First-principles data

CH2CHC(O)CCHC* dissociation to CHCHC(O)CCHC* + H* at the (110) surface of molybdenum
functional: optB88-vdW//rev-vdW-DF2
remark: not checked against measurements
reaction energy (each species adsorbed separately): -0.47 eV

gaseous GeCl2(OMe), name: dichloro(methoxo)germanium
functional: r2SCAN-D4//ωB97X-D3(BJ)
remark: not checked against measurements
vertical ionization energy: 9.08 eV
adiabatic ionization energy: 8.12 eV
vertical electron affinity: 2.31 eV
adiabatic electron affinity: 3.36 eV
anion vertical detachment energy: 4.11 eV

polar orthorhombic (Pca21) ZrO2 with Sr on 3.12% of the cation sites and W on 3.12% of the cation sites, stress-free, one quasi-random Zr30SrWO64 cell, single domain, axis 1 the long one and 3 along the polarization as counted from fluorite
functional: GGA-PBEsol
remark: not checked against measurements
elastic constant C44: 78 GPa
elastic constant C55: 77 GPa
elastic constant C66: 113 GPa

bare W(110) surface, reaction WCl5 → WCl4* + Cl* at a full inhibitor layer of aniline (bound by aniline → C6H6N* + ½ H2; 2.0 per nm²), less one molecule per cell,, A = 1.48 nm², P = 10 Pa
functional: transition-state theory on r2SCAN+rVV10
remark: not checked against measurements; with estimated vibrations
log10 of the prefactor of the reaction from the adsorbed state in s⁻¹ (400 °C): 13.2
log10 of the rate constant of the reaction from the adsorbed state in s⁻¹ (400 °C): 10.9

uncovered TiN(100) compared with amorphous Al2O3 having an OH density of 7.2 nm⁻², initial uptake of W(CO)6 with no inhibitor, precursor partial pressure 10 Pa
functional: transition-state theory on rev-vdW-DF2//r2SCAN+rVV10 (no better than guessing on published processes)
remark: this method missed its lab check on sticking probabilities; first steps on ideal surfaces, not a film's selectivity; one patch of a glass that a learned potential made; the limits are for a further step that takes 1 s or no time; the slab has a lower form; this approach missed its lab check on selectivity
lower limit of log10 of the uptake rate on TiN(100) over that on Al2O3 (150 °C): 8.0
lower limit of log10 of the uptake rate on TiN(100) over that on Al2O3 (250 °C): 3.7
lower limit of log10 of the uptake rate on TiN(100) over that on Al2O3 (350 °C): 0.8
upper limit of log10 of the uptake rate on TiN(100) over that on Al2O3 (150 °C): 13.7
upper limit of log10 of the uptake rate on TiN(100) over that on Al2O3 (250 °C): 11.5
upper limit of log10 of the uptake rate on TiN(100) over that on Al2O3 (350 °C): 9.6

gas-phase negative ion formation via e⁻ + HSO2 → S(O)H⁻ + O
functional: r2SCAN-D4//ωB97X-D3(BJ)
remark: not checked against measurements
thermochemical threshold energy at 0 K: 2.93 eV

HCl + In(OH)2(OGa(OH)2(H2O))(H2O) = Ga(OH)3(H2O) + InCl(OH)2(H2O) (aqueous, left to right), undissociated solutes at 1 mol L⁻¹ in pure water, no explicit solvent molecules
functional: PBE0-D3(BJ)/SMD//B3LYP-D4
remark: checked against only a few measurements
Gibbs energy of reaction at 25 °C: -56.2 kJ/mol

β-Ga2O3 (C2/m), Al on Ga's site next to interstitial O, charge 0, on the Ga site with 6 O at 1.94 to 2.07 Å and the O site with 3 Ga at 1.84 to 1.94 Å, atom: Al with 6 O at 1.84 to 2.02 Å, part of the defect
functional: r2SCAN ΔSCF
remark: such values missed their lab check, which had only other elements
core-level Al 2p binding-energy shift (relative to Al on Ga's site at charge 0): 0.00 eV
initial-state part of the Al 2p shift (relative to Al on Ga's site at charge 0): 0.02 eV
final-state (screening) part of the Al 2p shift (relative to Al on Ga's site at charge 0): -0.02 eV

monolayer WSe2 on a polar monolayer of α-In2Se3-type In2S3, 2×2 on √3×√3 cells, rotated by 30°, the polar layer strained to fit, the polar layer's dipole towards WSe2, which lies on its fourfold side
functional: rev-vdW-DF2 with spin-orbit coupling
remark: not checked against measurements
valence band offset (WSe2's edge minus the polar layer's): 0.475 eV
valence band edge of WSe2 relative to the vacuum below the polar layer: -6.586 eV
conduction band offset (WSe2's edge minus the polar layer's): 0.443 eV
conduction band edge of WSe2 relative to the vacuum below the polar layer: -5.351 eV

organosilicate glass (SiCOH) with CH3/Si = 2/3 (Si27C18O45H54 model), one Xe atom, most stable site in a single supercell, center 2.93 Å from the nearest unperturbed host atom, shortest guest–host distance d(Xe–H) = 3.29 Å
functional: PBE0-D3(BJ) on r2SCAN+rVV10 geometries
remark: not checked against measurements; the glass is a bond-switching model
solution energy (from the free gas, negative if bound): -0.25 eV

diamond cubic silicon, Sn_Si–Si_i center, charge +1, spin 1/2, about Cs symmetry, nucleus: Si with 6 Si at 2.43 to 2.77 Å and 1 Sn at 2.68 Å, part of the defect and with the most spin
functional: PBEsol on HSE06 geometries
remark: this charge is never the stable one
net spin on the atom (in its Voronoi cell): 0.162 electrons

an O vacancy in a stack of orthorhombic Hf0.5Zr0.5O2 between W(001) electrodes, 9.0 Å from the electrode's outer plane at interface 2, in the orthorhombic Hf0.5Zr0.5O2, at a site bonded to 1 Hf + 2 Zr, 7.5×10¹³ per cm²
functional: HSE06
remark: one site in one model; a lone defect's would differ; not checked against measurements
formation energy at the electrode's Fermi level (against O2 molecules): 6.33 eV
scavenging energy to move this site's O into the electrode (negative if favourable) (between the electrode's inner atoms): 6.37 eV
energy to move this site's O to the nearer interface (negative if favourable): 1.59 eV

a-Al2O3 (7.2 OH/nm²), bis(ethylbenzene)molybdenum adsorbed, 2.22 nm² surface unit cell
functional: transition-state theory on optB88-vdW//r2SCAN+rVV10
remark: not checked against measurements; one patch of a glass that a learned potential made; the slab has a lower form
Arrhenius activation energy of molecular desorption (250 °C): 1.20 eV
log10 of the rate constant of molecular desorption in s⁻¹ (150 °C): 3.8
log10 of the rate constant of molecular desorption in s⁻¹ (250 °C): 6.6
log10 of the rate constant of molecular desorption in s⁻¹ (350 °C): 8.4
log10 of the rate constant of molecular desorption in s⁻¹ (450 °C): 9.8

homogeneous gas reaction MoOCl4 + H → MoOCl3 + HCl (abstraction by H)
functional: ωB97X-D3(BJ)
Hirshfeld charge on the Mo in the first product: 0.76 e
H-Cl distance (new bond in the second product): 1.28 Å
H-Cl Mayer bond order (new bond in the second product): 0.99

N absorbed interstitially just under the Al-terminated Al3Ta(110) surface, 1.4 N nm⁻², minimum-energy site for 2.15 Å ≤ depth ≤ 4.3 Å
functional: r2SCAN+rVV10 on rescaled rev-vdW-DF2 geometries
remark: the same calculation in rev-vdW-DF2 missed its lab check on pure metals
absorption energy (N taken from gaseous NH3 minus 3/2 H2, negative if exothermic): 1.37 eV
energy relative to N on the surface: 1.26 eV

Al substituting for one Sc atom at a depth of 2.6 Å in Sc-terminated ScSi(010), axes c < a < b
functional: RPBE on rescaled rev-vdW-DF2 geometries
remark: the same calculation in rev-vdW-DF2 missed its lab check on pure metals; reference state: run without spin, though it may be magnetic
segregation energy (from the like site 4.8 Å deep, negative if this site is favored): 0.02 eV

ruthenium aluminide (Pm-3m, cubic), free-standing 1.04 nm thick (100) film, ordered array of 5.6 chlorine adatoms per nm² on the upper face of 7 atomic layers ending in aluminum on both sides
functional: r²SCAN
height of Cl above the film's highest atom: 2.00 Å
shortest distance from adsorbed Cl to Al: 2.43 Å

amorphous indium gallium zinc oxide with an atomic ratio of In:Ga:Zn = 3:1:2, Ga atom (bonded to 4 O; 3.68 Å from the defect) at interstitial H (charge -1; as H on metal; nearest metals Zn at 1.6 Å, In at 2.1 Å, Zn at 2.6 Å, Zn at 2.7 Å and Zn at 3.1 Å)
functional: HSE06 on r2SCAN geometries
remark: such values missed their lab check; a learned potential made the glass; usually not the lowest form at this charge; the sign means little, as η is near 1
quadrupole coupling C_Q of ⁷¹Ga: -14.2 MHz

nickel monosilicide (Pnma, orthorhombic), diffusion of interstitial Mn, b is the shortest and c the longest lattice vector
functional: r²SCAN
Bader charge of Mn (in the lowest state): 0.14 e
magnetic moment of Mn (in the lowest state): 1.57 μB
relaxation volume (in the lowest state): 14.4 Å³
shortest Mn-Si distance (in the lowest state): 2.31 Å
shortest Mn-Ni distance (in the lowest state): 2.48 Å

amorphous Ga-Zn oxide (Ga:Zn = 1:2), Ga atom (with a share of the trapped electrons; neighbours O at 1.90, 1.92 and 1.94 Å; nearest metal Ga at 2.55 Å; 2.93 Å from the defect) at interstitial H (charge -1; as a hydroxyl; nearest metals Zn at 2.5 Å, Zn at 2.7 Å, Zn at 2.8 Å, Ga at 2.9 Å and Ga at 3.0 Å)
functional: LAK on r2SCAN geometries
remark: such values missed their lab check; a learned potential made the glass; it may ionize in a larger cell; metals trap two of the electrons, and in HSE06 such forms are almost never as stable as charge +1
quadrupole coupling C_Q of ⁷¹Ga: -17.6 MHz
field-gradient asymmetry η: 0.48

hydrolytic cleavage of the silicon–carbon bond in Si(OH)3-CH2SiH3 (a molecular model for SiC or SiCO) by liquid water, in neat water with 3 additional explicit waters, associative route
functional: PBE0-D3(BJ)/SMD//B3LYP-D4
remark: this method missed its lab check; in ωB97M-V/SMD it lies below a neighboring minimum, so is no barrier from that side
Gibbs energy of the first transition state relative to the separated reactants (Si-O forms and 2 H transfers, 25 °C): 101.8 kJ/mol

InGaZnO4 in the amorphous phase, O atom (bonded to 1 In and 2 Ga; 2.31 Å from the defect) at an O vacancy (charge +2; the missing O was bonded to 1 In, 1 Ga and 1 Zn; nearest metals Zn at 2.0 Å, Ga at 2.3 Å, In at 2.5 Å, Ga at 3.1 Å and Ga at 3.3 Å)
functional: HSE06 on r2SCAN geometries
remark: such values missed their lab check; a learned potential made the glass
quadrupole coupling C_Q of ¹⁷O: 6.13 MHz

SiH2F adsorbed on Si/Ti-terminated C54-TiSi2(131) (axes a < b < c)
functional: RPBE//rev-vdW-DF2
remark: the same calculation in rev-vdW-DF2 missed its lab check
formation energy (against HF(g), SiH4(g) and H2(g)): -2.03 eV

polar orthorhombic (Pca21) Hf0.5Zr0.5O2 with Mg on 3.12% of the cation sites and compensating vacancies on 1.56% of the O sites, (001) film at -3% biaxial strain, one quasi-random Zr16Hf15MgO63 cell, uniform polarization reversal with the polar and spacer layers swapping roles
functional: LDA
remark: not checked against measurements
switching barrier: 58.6 meV per formula unit
energy of the reversed state relative to the start, with the dopants left in place: 30.1 meV per formula unit
spontaneous polarization (half the charge switched along c): 59.9 μC/cm²

the reaction H2* + Cl* → HCl* + H* on Ni(111)
functional: r2SCAN+rVV10//rev-vdW-DF2
remark: not checked against measurements
reaction energy (each species adsorbed separately): 1.11 eV

gas-phase dissociation ZnEt(iPr) → Zn(iPr) + C2H5
functional: r2SCAN-D4//ωB97X-D3(BJ)
remark: not checked against measurements
bond dissociation energy at 0 K: 2.47 eV

hydrogen-terminated germanium (110) with one Ge-H bond per top-layer atom, etch step (*Ge)(*GeH)2GeH + H2O(g) + H2O(g) → (*Ge)(*GeH)GeH(OH) + *GeH2 + H2O(g) (H2O breaking the Ge-Ge chain bond, with a second H2O as the proton's relay), 1.36 nm² supercell
functional: rev-vdW-DF2//r2SCAN+rVV10
remark: not checked against measurements
co-adsorption energy of both molecules before reaction (negative if bound): -0.48 eV
reaction energy (from the separated reactants to the separated products): 1.00 eV
reaction energy (from the separated reactants to the adsorbed products, before desorption): 0.68 eV
desorption energy of the gaseous product: 0.32 eV

one ruthenium atom incorporated on the titanium sublattice of Al3Ti at 4.0 Å below the aluminum-terminated (110) face
functional: rev-vdW-DF2
remark: this method missed its lab check on pure metals
substitution energy (Ru taken from solid Ru, Ti returned to solid Ti): -0.12 eV

Co replacing Si at the coincidence-lattice interface between Si-terminated CoSi2(111) and Ta-terminated TaN(0001) in the WC structure, interface area per antisite atom 0.86 nm², commensurate at 7:12 surface cells, 10.9° twist, TaN strains -2.2% / -2.2%
functional: GGA-PBEsol
remark: the same calculation in r2SCAN missed its lab check; an idealized interface, with no sites tried inside the TaN; the conductor would break within itself first
Rice-Wang change in the work of separation per antisite atom (negative if embrittling) (antisite atom on the CoSi2 fracture surface): -0.42 eV

gaseous AsHBr2, name: dibromoarsine
functional: ωB97X-D3(BJ)
As-H distance: 1.519 Å
As-Br distance (center to ligand): 2.320 Å
Br-As-Br angle: 101 degrees
Br-As-H angle: 94 degrees

amorphous indium gallium zinc oxide with an atomic ratio of In:Ga:Zn = 3:1:1, O atom (bonded to 2 In and 1 Ga; 3.98 Å from the defect) at interstitial H (charge -1; as H on metal; nearest metals Zn at 1.7 Å, In at 1.9 Å, In at 3.0 Å, In at 3.3 Å and Ga at 3.4 Å)
functional: r²SCAN
remark: such values missed their lab check; a learned potential made the glass; usually not the lowest form at this charge
quadrupole coupling C_Q of ¹⁷O: 4.96 MHz
field-gradient asymmetry η: 0.82

isolated neutral Ar–Pt atom pair, lowest-lying electronic state obtained
functional: scalar-relativistic r2SCAN
energy of the next electron configuration found above the lowest (0.35 Å apart): 0.93 eV
energy of the next electron configuration found above the lowest (0.4 Å apart): 0.85 eV
energy of the next electron configuration found above the lowest (2.2 Å apart): 0.48 eV
energy of the next electron configuration found above the lowest (2.4 Å apart): 0.02 eV
energy of the next electron configuration found above the lowest (2.6 Å apart): 0.04 eV
energy of the next electron configuration found above the lowest (2.8 Å apart): 0.04 eV